WICl3 (space group C2/m) by HSEsol => formation energy from the elements -0.70 eV atom⁻¹
LaBiO2Te (space group #63) by PBE => formation energy from the elements -1.93 eV atom⁻¹
tantalum(IV) iodide (space group #12) by HSE06 => computed VBM–CBM gap 1.16 eV
Cs2O2 (space group Immm) by r²SCAN+rVV10 => shear modulus of elasticity 6 GPa, Young's modulus (Y) 18 GPa
K3La2Ir2O12 (space group #81) by r2SCAN => total magnetic moment per atom 0.00 Bohr magnetons per atom
ThCr2Si2-type LuIr2Si2 by PBE => calculated density 12.56 g/cm3, signed distance to the hull of all other phases (positive above) -66 meV/atom, cohesive energy Ec 6.62 eV atom⁻¹, DOS at EF 0.37 per eV per atom
NaTlZn2F6 (space group #123) by HSE06 => computed Eg^dir 5.54 eV
KNbS2 (space group #194) by PBE => calculated density 4.01 g/cm3, signed distance to the hull of all other phases (positive above) 6 meV/atom, cohesive energy Ec 4.70 eV atom⁻¹
potassium aluminium molybdate (space group #164) by r2SCAN => total magnetic moment per atom 0.00 Bohr magnetons per atom
MnZrN (space group #129) by r²SCAN+rVV10 => total magnetic moment per atom 0.00 Bohr magnetons per atom
RbMn4AsTe3 (space group #38) by HSE06 => computed Eg^dir 2.10 eV
magnesium dinitrate (space group #205) by DD-r²SCANH => computed VBM–CBM gap 8.94 eV
EuRhSn2 (space group #63) by r2SCAN => formation energy from the elements -0.73 eV atom⁻¹
MgMnFeAs2 (space group P-4m2) by r2SCAN (remark: the magnetic order is undecided) => maximum on-site magnetic moment 3.86 Bohr magnetons, net magnetization 0.11 T, lowest energy among non-FM spin configurations, referenced to FM -277 meV per magnetic atom
Li2MgMnF6 (space group #146) by r²SCAN+U => computed Eg^dir 4.79 eV
NaCrCl3 (space group #62) by r²SCAN+rVV10 => lowest energy among non-FM spin configurations, referenced to FM 5 meV per magnetic atom
K2PdAs2 (space group Cmcm) by HSEsol => total magnetic moment per atom 0.00 Bohr magnetons per atom
Li3Ag2F6 (space group #1) by r2SCAN => calculated density 4.35 g/cm3, signed distance to the hull of all other phases (positive above) 73 meV/atom, cohesive energy Ec 3.66 eV atom⁻¹
Pd2PtAg (space group #166) by r2SCAN => shear modulus of elasticity 58 GPa, Young's modulus (Y) 156 GPa
Li8Sb2O9 (space group #12) by HSE06 => computed VBM–CBM gap 4.18 eV
copper(II) chloroaluminate (space group #14) by r²SCAN+rVV10 => energy cost of Cl2 loss 2.14 eV per molecule, first-step weight loss due to Cl2 release 5.9 %
RbPdCrF6 (space group Imma) by r2SCAN => total magnetic moment per atom 0.11 Bohr magnetons per atom
Fe(OH)2F (space group #1) by HSE06 => computed Eg^dir 4.37 eV
K2NiP2 (space group Cmcm) by HSE06 => computed VBM–CBM gap 0.00 eV
Li2RuF6 (space group P42/mnm) by r²SCAN+rVV10 => formation energy from the elements -2.59 eV atom⁻¹
Ca2MgSb2 (space group Cmc21), no spin by r2SCAN => computed VBM–CBM gap 0.96 eV
Mn2Ni4GaGe (space group #166) by r2SCAN => volume 12.0 Å³ per atom
Fe2TiI6 (space group #12) by r²SCAN+U+rVV10 => maximum on-site magnetic moment 3.63 Bohr magnetons, net magnetization 0.00 T, lowest energy among non-FM spin configurations, referenced to FM -12 meV per magnetic atom
NaPt2O4 (space group P-1) by r²SCAN+rVV10 => calculated density 8.55 g/cm3, signed distance to the hull of all other phases (positive above) 167 meV/atom, cohesive energy Ec 4.35 eV atom⁻¹
Gd9C2O6Cl2 (space group #166) by PBE => formation energy from the elements -2.19 eV atom⁻¹
Rb2Te3 (space group #62) by r²SCAN+rVV10 => exothermicity of the O2 uptake reaction 3.80 eV per molecule, O2 mass uptake (step 1) 4.3 %
NaTbO2 (space group #141) by HSE06 (remark: 4f levels left out) => computed VBM–CBM gap 5.53 eV